DFT results

When a Zn atom (neighbours O at 1.82, 1.87 and 2.02 Å; nearest metal Ga at 2.86 Å; 2.08 Å from the defect) at an O vacancy holding one H (charge 0; as H on metal; the missing O was bonded to 1 Ga and 3 Zn; nearest metals Ga at 1.7 Å, Zn at 2.1 Å, Zn at 2.1 Å, Zn at 2.5 Å and Ga at 3.2 Å) in amorphous GaZnO_x (Ga/Zn = 1/5) is calculated with DFT (r2SCAN) (remark: a learned potential made the glass; this form is never the stable one in HSE06), the s-orbital spin population in the atom's PAW sphere is -0.002 electrons, the spin-up minus spin-down p occupancy of the atom's PAW sphere is 0.009 electrons and the spin-up minus spin-down d occupation in the atom's PAW sphere is 0.014 electrons.